First-principles data

formula & case & theory & remark & result \\
\hline
CHC(O)O* + O* -> CC(O)O* + OH* on Ir (100) & - & harmonic transition-state theory on rev-vdW-DF2 & this method missed its lab check on barriers & log10 of the forward rate coefficient in s⁻¹ per surface site at 200 °C, for unit coverages of the reactants 6.4; log10 of the forward rate coefficient in s⁻¹ per surface site at 300 °C, for unit coverages of the reactants 7.6; log10 of the forward rate coefficient in s⁻¹ per surface site at 400 °C, for unit coverages of the reactants 8.4; log10 of the backward rate constant in site⁻¹ s⁻¹ at 300 °C and unit coverages 8.8 \\
the reaction Hf(NH2)F2* → Hf(NH)F2* + H* on Hf/N-terminated HfN(100) & - & harmonic transition-state theory on optB88-vdW//rev-vdW-DF2 & the same calculation in rev-vdW-DF2 missed its lab check on barriers; the barrier may be too low, as DFT didn't follow the whole path & 200 °C forward rate constant, log10(k/s⁻¹) 5.5; 300 °C forward rate constant, log10(k/s⁻¹) 6.8; 400 °C forward rate constant, log10(k/s⁻¹) 7.7; log10 of the backward rate constant in site⁻¹ s⁻¹ at 300 °C and unit coverages 2.4 \\
the reaction cyclo[CH2CH2CH2CH2CH2CH2CHCH]* → cyclo[CH2CH2CH2CHCH2CH2CHCH]* + H* on Al/Cu-terminated η2-CuAl(001) (axes b < c < a) & - & harmonic transition-state theory on optB88-vdW//rev-vdW-DF2 & the same calculation in rev-vdW-DF2 missed its lab check on barriers & 200 °C forward rate constant, log10(k/s⁻¹) -8.2; 300 °C forward rate constant, log10(k/s⁻¹) -4.3; 400 °C forward rate constant, log10(k/s⁻¹) -1.5; log10 of the backward rate constant in site⁻¹ s⁻¹ at 300 °C and unit coverages -1.6; log10 of the reactive sticking probability at 300 °C -9.2 \\
the reaction CH3CH2CHC* → CH3CHCHC* + H* on Si/Ti-terminated C54-TiSi2(131) (axes a < b < c) & - & harmonic transition-state theory on rev-vdW-DF2 & this method missed its lab check on barriers & 200 °C forward rate constant, log10(k/s⁻¹) 10.4; 300 °C forward rate constant, log10(k/s⁻¹) 11.0; 400 °C forward rate constant, log10(k/s⁻¹) 11.3; log10 of the backward rate constant in site⁻¹ s⁻¹ at 300 °C and unit coverages 10.0 \\
the reaction HCHO* → CH2* + O* on Ru(0001) precovered with 1.3 cod per nm² & 1.59 nm² cell, cod: 1,5-cyclooctadiene & harmonic transition-state theory on r2SCAN+rVV10//rev-vdW-DF2 & the same calculation in rev-vdW-DF2 missed its lab check on clean surfaces' barriers & 200 °C forward rate constant, log10(k/s⁻¹) 3.8; 300 °C forward rate constant, log10(k/s⁻¹) 5.5; 400 °C forward rate constant, log10(k/s⁻¹) 6.7; log10 of the backward rate constant in site⁻¹ s⁻¹ at 300 °C and unit coverages -5.6 \\
reaction Ni(tmeda)(CH3)Cl* → Ni(tmeda)Cl* + CH3* on Al-terminated Ni2Al3(10-11) & tmeda: tetramethylethylenediamine & harmonic transition-state theory on RPBE//rev-vdW-DF2 & a bond is so stretched that an adsorbate may be little more than its pieces & 200 °C forward rate constant, log10(k/s⁻¹) 10.4; 300 °C forward rate constant, log10(k/s⁻¹) 10.9; 400 °C forward rate constant, log10(k/s⁻¹) 11.2 \\
dissociation of adsorbed Rh(CH$_2$CHCH$_2$)$_3$ into adsorbed Rh(CH$_2$CHCH$_2$)$_2$(CH$_2$CHCH) and H on CO-precovered Rh(111) (7.6 CO per nm²) & periodic surface cell of 1.57 square nanometres & harmonic transition-state theory on RPBE//rev-vdW-DF2 & an adsorbed state may be short-lived; may be too fast, as any rise to the separated fragments isn't counted; the reactant is unbound in this method, so this means little & 200 °C forward rate constant, log10(k/s⁻¹) 6.2; 300 °C forward rate constant, log10(k/s⁻¹) 7.5; 400 °C forward rate constant, log10(k/s⁻¹) 8.3 \\
SiH$_3$CH$_3$* → SiH$_2$CH$_3$* + H* on the Ni-terminated (100) surface of δ-Ni$_2$Si (b < a < c setting) with 7.6 CH$_3$/nm² preadsorbed & periodic surface cell of 1.05 square nanometres & harmonic transition-state theory on r2SCAN+rVV10//rev-vdW-DF2 & the same calculation in rev-vdW-DF2 missed its lab check on clean surfaces' barriers; the layer rearranges into a higher form than its reference, and a lower one may exist; the search may have missed a lower arrangement of the layer; getting through the layer probably has a higher barrier & 200 °C forward rate constant, log10(k/s⁻¹) 7.1; 300 °C forward rate constant, log10(k/s⁻¹) 7.6; 400 °C forward rate constant, log10(k/s⁻¹) 8.0; log10 of the unblocked reaction probability per gas-surface encounter at 300 °C (no blocking by the layer) -5.2 \\